{"compound": "trigonal Mo2SeTe3", "space_group": "P3m1", "system": "uniaxially strained by -3% along [0001]", "method": "rev-vdW-DF2", "energy relative to the unstrained cell [meV/atom]": 4.041, "uniaxial stress, positive in tension [GPa]": -1.820}
{"compound": "rhombohedral HfTiCSi", "space_group": "R3m", "system": "(0001) biaxial strain, ε∥ = +4.5%, ε⊥ = 0", "method": "CHGNet 0.3.0 (machine-learned potential)", "energy relative to the unstrained cell [meV/atom]": 48.68, "mean in-plane stress, positive in tension [GPa]": 11.20}
{"compound": "Ti2ZrCN2", "space_group": "P3m1", "system": "+2% uniaxial strain along [1-100]", "method": "PET-OMat-S (machine-learned potential)", "energy relative to the unstrained cell [meV/atom]": 4.920, "uniaxial stress, positive in tension [GPa]": 7.244}
{"compound": "orthorhombic indium gallium aluminum nitride (InGaAlN3)", "space_group": "Imm2", "system": "(001)-plane biaxial strain: +3.6%", "method": "PET-OMat-S (machine-learned potential)", "energy relative to the unstrained cell [meV/atom]": 19.59, "mean in-plane stress, positive in tension [GPa]": 6.645}
{"compound": "orthorhombic K3Ca2SbO6", "space_group": "Fddd", "system": "applied [001]–[010] shear of +2.25%", "method": "GGA-PBEsol", "energy relative to the unstrained cell [meV/atom]": 0.973, "shear stress [GPa]": 0.933}
{"compound": "trigonal SnSi7C8", "space_group": "P3m1", "system": "uniaxially strained by -3% along [11-20]", "method": "SevenNet-l3i5 (machine-learned potential)", "energy relative to the unstrained cell [meV/atom]": 9.770, "uniaxial stress, positive in tension [GPa]": -9.237}
{"compound": "tetragonal tin silicide (SnSi2)", "space_group": "I-4m2", "system": "(110) biaxial strain, ε∥ = +1.6%, ε⊥ = 0", "method": "PET-MAD-S 1.6 (machine-learned potential)", "energy relative to the unstrained cell [meV/atom]": 5.750, "mean in-plane stress, positive in tension [GPa]": 2.265}
{"compound": "SnSTe", "system": "2D sheet, in-plane εxx = εyy = +0.5%", "method": "SevenNet-0 (machine-learned potential)", "energy relative to the unstrained cell [meV/atom]": -0.299, "mean in-plane stress, positive in tension [N/m]": 0.435}
{"compound": "monoclinic ZrSi5N8", "space_group": "Pm", "system": "(100)-plane biaxial strain: -0.8%", "method": "GFN1-xTB (tight binding)", "energy relative to the unstrained cell [meV/atom]": 1.165, "mean in-plane stress, positive in tension [GPa]": -1.950}
{"compound": "monoclinic W3GeSi5", "space_group": "Cm", "system": "(001)-plane biaxial strain: +1.2%", "method": "PET-OMAD-S (machine-learned potential)", "energy relative to the unstrained cell [meV/atom]": 5.388, "mean in-plane stress, positive in tension [GPa]": 5.263}
{"compound": "monoclinic lead germanide (PbGe5)", "space_group": "P2_1", "system": "(001)-plane biaxial strain: +2%", "method": "GGA-PBE", "remark": "doubtful", "energy relative to the unstrained cell [meV/atom]": 5.269}
{"compound": "LiCo3O6", "space_group": "C2/m", "system": "+2% biaxial strain in the (001) plane", "method": "PET-OMat-S (machine-learned potential)", "energy relative to the unstrained cell [meV/atom]": 8.257, "mean in-plane stress, positive in tension [GPa]": 6.432}
{"compound": "Mg2SnSiN4", "space_group": "I-4", "system": "-1% biaxial strain in the (001) plane", "method": "PET-OMAD-S (machine-learned potential)", "energy relative to the unstrained cell [meV/atom]": 1.073, "mean in-plane stress, positive in tension [GPa]": -1.440}
{"compound": "orthorhombic tungsten iridium oxide (WIrO4)", "space_group": "Cmmm", "system": "uniaxially strained by -1.6% along [010]", "method": "PET-OMat-S (machine-learned potential)", "remark": "doubtful: it relaxed to a cell whose proportions differ from the given one's by over 8%", "energy relative to the unstrained cell [meV/atom]": 3.767, "uniaxial stress, positive in tension [GPa]": -6.476}
{"compound": "B31 MnP", "system": "uniaxial [010] strain of +3%, laterally clamped", "method": "GGA-PBE", "remark": "doubtful", "energy relative to the unstrained cell [meV/atom]": 6.753}
{"compound": "tetragonal Ba2CuTeO6", "space_group": "I4/mmm", "system": "(110)-plane biaxial strain: +1%", "method": "MACE-MPA-0 (machine-learned potential)", "remark": "doubtful: it relaxed to a cell whose proportions differ from the given one's by over 8%", "energy relative to the unstrained cell [meV/atom]": 1.143, "mean in-plane stress, positive in tension [GPa]": 1.246}
{"compound": "Ag3Cu3Sn2", "space_group": "Amm2", "system": "-0.5% uniaxial strain along [010]", "method": "SevenNet-0 (machine-learned potential)", "energy relative to the unstrained cell [meV/atom]": 0.055, "uniaxial stress, positive in tension [GPa]": -0.211}
{"compound": "ScTeCl", "system": "sheet, -2% uniaxial strain along a shortest lattice vector", "method": "PET-OMAD-S (machine-learned potential)", "energy relative to the unstrained cell [meV/atom]": 0.837, "uniaxial stress, positive in tension [N/m]": -0.310}
{"compound": "orthorhombic MnPO4", "space_group": "Cmcm", "system": "(001) biaxial strain, ε∥ = +2%, ε⊥ = 0", "method": "SevenNet-0 (machine-learned potential)", "energy relative to the unstrained cell [meV/atom]": 5.533, "mean in-plane stress, positive in tension [GPa]": 3.676}
{"compound": "sodium chloride (NaCl)", "system": "uniaxially strained by +1.5% along [111]", "method": "PET-OMat-S (machine-learned potential)", "energy relative to the unstrained cell [meV/atom]": 0.540, "uniaxial stress, positive in tension [GPa]": 0.490}
{"compound": "cubic BaTiO3", "space_group": "Pm-3m", "system": "-0.8% biaxial strain in the (001) plane", "method": "PET-MAD-S 1.6 (machine-learned potential)", "energy relative to the unstrained cell [meV/atom]": 1.750, "mean in-plane stress, positive in tension [GPa]": -2.786}
{"compound": "orthorhombic Ga2Al2SbAs3", "space_group": "Amm2", "system": "uniaxially strained by +1.5% along [010]", "method": "GGA-PBEsol", "energy relative to the unstrained cell [meV/atom]": 1.651, "uniaxial stress, positive in tension [GPa]": 1.448}
{"compound": "trigonal lithium platinum carbide (Li2PtC2)", "space_group": "P-3m1", "system": "uniaxially strained by -0.5% along [11-20]", "method": "LAK", "energy relative to the unstrained cell [meV/atom]": 0.058, "uniaxial stress, positive in tension [GPa]": -0.176}
{"compound": "tetragonal Mg7La intermetallic", "space_group": "P4/mmm", "system": "(001) biaxial strain, ε∥ = +2%, ε⊥ = 0", "method": "LDA", "remark": "doubtful: it includes the strain energy of another functional's geometry", "energy relative to the unstrained cell [meV/atom]": 13.42}